Computed values

Crystal; Space group; Functional; Result
tetragonal Ti2Au2Cd9; I4/mmm, #139; r2SCAN+rVV10; "transport spin polarization (negative if minority spins dominate) 0.0 %; RMS Fermi velocity v_F,rms 9.05 10⁵ m/s; ħω_p (minimum over directions) 4.43 eV; ρλ product 13.4 10⁻¹⁶ Ω m²; resistivity–mean free path product along the most favorable axis 11.7 10⁻¹⁶ Ω m²; resistivity scaling figure of merit ρ_0 × λ (worst axis) 18.9 10⁻¹⁶ Ω m²"
hexagonal Ba2Ga2I; P6_3/mmc, #194; r2SCAN+rVV10; "transport spin polarization (negative if minority spins dominate) 0.0 %; RMS Fermi velocity v_F,rms 3.83 10⁵ m/s; ħω_p (minimum over directions) 1.13 eV; ρλ product 46.6 10⁻¹⁶ Ω m²; resistivity–mean free path product along the most favorable axis 34.5 10⁻¹⁶ Ω m²; resistivity scaling figure of merit ρ_0 × λ (worst axis) 156.2 10⁻¹⁶ Ω m²"
Y4CI5; C2/m; r2SCAN+rVV10; "transport spin polarization (negative if minority spins dominate) 0.0 %; RMS Fermi velocity v_F,rms 2.59 10⁵ m/s; ħω_p (minimum over directions) 0.43 eV; ρλ product 56.3 10⁻¹⁶ Ω m²; resistivity–mean free path product along the most favorable axis 26.5 10⁻¹⁶ Ω m²; resistivity scaling figure of merit ρ_0 × λ (worst axis) 424.4 10⁻¹⁶ Ω m²"
NaSn2As2; R-3m; r²SCAN; "transport spin polarization (negative if minority spins dominate) 0.0 %; ħω_p (minimum over directions) 1.85 eV; highest Drude plasma frequency along any direction 2.98 eV; ρλ product 35.4 10⁻¹⁶ Ω m²; resistivity–mean free path product along the most favorable axis 29.4 10⁻¹⁶ Ω m²; resistivity scaling figure of merit ρ_0 × λ (worst axis) 60.6 10⁻¹⁶ Ω m²"
trigonal CuZr3Te6; P31m, #157; r²SCAN; "transport spin polarization (negative if minority spins dominate) 0.0 %; ħω_p (minimum over directions) 1.18 eV; highest Drude plasma frequency along any direction 2.54 eV; ρλ product 44.4 10⁻¹⁶ Ω m²; resistivity–mean free path product along the most favorable axis 33.2 10⁻¹⁶ Ω m²; resistivity scaling figure of merit ρ_0 × λ (worst axis) 137.9 10⁻¹⁶ Ω m²"
cubic ScPd; Pm-3m, #221; r²SCAN; "transport spin polarization (negative if minority spins dominate) 0.0 %; ħω_p (minimum over directions) 6.82 eV; highest Drude plasma frequency along any direction 6.82 eV; ρλ product 7.8 10⁻¹⁶ Ω m²; resistivity–mean free path product along the most favorable axis 7.8 10⁻¹⁶ Ω m²; resistivity scaling figure of merit ρ_0 × λ (worst axis) 7.8 10⁻¹⁶ Ω m²"
monoclinic AgTi4S8; P2/m, #10; r2SCAN+rVV10; "transport spin polarization (negative if minority spins dominate) 0.0 %; RMS Fermi velocity v_F,rms 2.91 10⁵ m/s; ħω_p (minimum over directions) 1.26 eV; ρλ product 29.8 10⁻¹⁶ Ω m²; resistivity–mean free path product along the most favorable axis 21.4 10⁻¹⁶ Ω m²; resistivity scaling figure of merit ρ_0 × λ (worst axis) 83.1 10⁻¹⁶ Ω m²"
LuRhSn; P-62m; r2SCAN+rVV10; "transport spin polarization (negative if minority spins dominate) 0.0 %; RMS Fermi velocity v_F,rms 4.32 10⁵ m/s; ħω_p (minimum over directions) 3.23 eV; ρλ product 17.8 10⁻¹⁶ Ω m²; resistivity–mean free path product along the most favorable axis 13.1 10⁻¹⁶ Ω m²; resistivity scaling figure of merit ρ_0 × λ (worst axis) 21.8 10⁻¹⁶ Ω m²"
hexagonal Sc6OsTe2; P-62m, #189; r²SCAN; "transport spin polarization (negative if minority spins dominate) 0.0 %; ħω_p (minimum over directions) 1.56 eV; highest Drude plasma frequency along any direction 2.01 eV; ρλ product 32.8 10⁻¹⁶ Ω m²; resistivity–mean free path product along the most favorable axis 24.5 10⁻¹⁶ Ω m²; resistivity scaling figure of merit ρ_0 × λ (worst axis) 39.5 10⁻¹⁶ Ω m²"
AcAgBi2; P4/nmm; r2SCAN+rVV10; transport spin polarization (negative if minority spins dominate) 0.0 %
Sr2Pt2I; P63/mmc; r2SCAN+rVV10; "transport spin polarization (negative if minority spins dominate) 24 %; RMS Fermi velocity v_F,rms 4.69 10⁵ m/s; ħω_p (minimum over directions) 1.20 eV; ρλ product 31.4 10⁻¹⁶ Ω m²; resistivity–mean free path product along the most favorable axis 22.0 10⁻¹⁶ Ω m²; resistivity scaling figure of merit ρ_0 × λ (worst axis) 206.4 10⁻¹⁶ Ω m²"
orthorhombic Y2TcRuSi2; Pmn2_1, #31; r²SCAN; "transport spin polarization (negative if minority spins dominate) 0.0 %; ħω_p (minimum over directions) 1.74 eV; highest Drude plasma frequency along any direction 3.25 eV; ρλ product 16.3 10⁻¹⁶ Ω m²; resistivity–mean free path product along the most favorable axis 12.3 10⁻¹⁶ Ω m²; resistivity scaling figure of merit ρ_0 × λ (worst axis) 33.2 10⁻¹⁶ Ω m²"
hexagonal Hf3Mo3GeAs2; P-62m, #189; r²SCAN; "transport spin polarization (negative if minority spins dominate) 0.0 %; ħω_p (minimum over directions) 1.75 eV; highest Drude plasma frequency along any direction 3.30 eV; ρλ product 23.2 10⁻¹⁶ Ω m²; resistivity–mean free path product along the most favorable axis 12.3 10⁻¹⁶ Ω m²; resistivity scaling figure of merit ρ_0 × λ (worst axis) 41.6 10⁻¹⁶ Ω m²"
cubic Na2BiSb; Fm-3m, #225; r²SCAN; "transport spin polarization (negative if minority spins dominate) 0.0 %; ħω_p (minimum over directions) 8.46 eV; highest Drude plasma frequency along any direction 8.46 eV; ρλ product 9.3 10⁻¹⁶ Ω m²; resistivity–mean free path product along the most favorable axis 9.3 10⁻¹⁶ Ω m²; resistivity scaling figure of merit ρ_0 × λ (worst axis) 9.3 10⁻¹⁶ Ω m²"
Ni2TaTe2; C2/m; r2SCAN+rVV10; "transport spin polarization (negative if minority spins dominate) 0.0 %; RMS Fermi velocity v_F,rms 3.04 10⁵ m/s; ħω_p (minimum over directions) 1.62 eV; ρλ product 22.8 10⁻¹⁶ Ω m²; resistivity–mean free path product along the most favorable axis 13.7 10⁻¹⁶ Ω m²; resistivity scaling figure of merit ρ_0 × λ (worst axis) 51.7 10⁻¹⁶ Ω m²"
monoclinic PdTh2Te6; C2/m, #12; r2SCAN+rVV10; "transport spin polarization (negative if minority spins dominate) 0.0 %; RMS Fermi velocity v_F,rms 4.35 10⁵ m/s; ħω_p (minimum over directions) 0.65 eV; ρλ product 42.0 10⁻¹⁶ Ω m²; resistivity–mean free path product along the most favorable axis 16.5 10⁻¹⁶ Ω m²; resistivity scaling figure of merit ρ_0 × λ (worst axis) 259.1 10⁻¹⁶ Ω m²"
monoclinic Y3Pa2Ir2; C2, #5; r²SCAN; "transport spin polarization (negative if minority spins dominate) -10 %; ħω_p (minimum over directions) 1.22 eV; highest Drude plasma frequency along any direction 1.43 eV; ρλ product 37.9 10⁻¹⁶ Ω m²; resistivity–mean free path product along the most favorable axis 31.4 10⁻¹⁶ Ω m²; resistivity scaling figure of merit ρ_0 × λ (worst axis) 42.5 10⁻¹⁶ Ω m²"
cubic palladium triphosphide; Im-3, #204; r²SCAN; "transport spin polarization (negative if minority spins dominate) 0.0 %; ħω_p (minimum over directions) 2.47 eV; highest Drude plasma frequency along any direction 2.47 eV; ρλ product 25.3 10⁻¹⁶ Ω m²; resistivity–mean free path product along the most favorable axis 25.3 10⁻¹⁶ Ω m²; resistivity scaling figure of merit ρ_0 × λ (worst axis) 25.3 10⁻¹⁶ Ω m²"
La3Ru2Ge3; Cmcm; r²SCAN; "transport spin polarization (negative if minority spins dominate) 0.0 %; ħω_p (minimum over directions) 1.22 eV; highest Drude plasma frequency along any direction 2.44 eV; ρλ product 33.3 10⁻¹⁶ Ω m²; resistivity–mean free path product along the most favorable axis 22.2 10⁻¹⁶ Ω m²; resistivity scaling figure of merit ρ_0 × λ (worst axis) 59.5 10⁻¹⁶ Ω m²"
tetragonal Ca6Tl5F2; I4/mmm, #139; r2SCAN+rVV10; "transport spin polarization (negative if minority spins dominate) 0.0 %; RMS Fermi velocity v_F,rms 7.68 10⁵ m/s; ħω_p (minimum over directions) 0.30 eV; ρλ product 17.2 10⁻¹⁶ Ω m²; resistivity–mean free path product along the most favorable axis 11.5 10⁻¹⁶ Ω m²; highest Drude plasma frequency along any direction 6.23 eV"
triclinic Ta2Ru3RhB4; P1, #1; r²SCAN; "transport spin polarization (negative if minority spins dominate) -37 %; ħω_p (minimum over directions) 1.28 eV; highest Drude plasma frequency along any direction 1.94 eV; ρλ product 28.2 10⁻¹⁶ Ω m²; resistivity–mean free path product along the most favorable axis 20.0 10⁻¹⁶ Ω m²; resistivity scaling figure of merit ρ_0 × λ (worst axis) 43.9 10⁻¹⁶ Ω m²"
Li4B3C; P-3m1; r2SCAN+rVV10; "transport spin polarization (negative if minority spins dominate) 0.0 %; RMS Fermi velocity v_F,rms 10.74 10⁵ m/s; ħω_p (minimum over directions) 2.86 eV; ρλ product 16.5 10⁻¹⁶ Ω m²; resistivity–mean free path product along the most favorable axis 6.8 10⁻¹⁶ Ω m²; resistivity scaling figure of merit ρ_0 × λ (worst axis) 60.2 10⁻¹⁶ Ω m²"
tetragonal YAgSb2; P4/nmm, #129; r2SCAN+rVV10; transport spin polarization (negative if minority spins dominate) 0.0 %
LaMnCuGe2; P4/nmm; r²SCAN; "transport spin polarization (negative if minority spins dominate) 0.0 %; ħω_p (minimum over directions) 1.29 eV; highest Drude plasma frequency along any direction 2.51 eV; ρλ product 33.5 10⁻¹⁶ Ω m²; resistivity–mean free path product along the most favorable axis 25.5 10⁻¹⁶ Ω m²; resistivity scaling figure of merit ρ_0 × λ (worst axis) 90.1 10⁻¹⁶ Ω m²"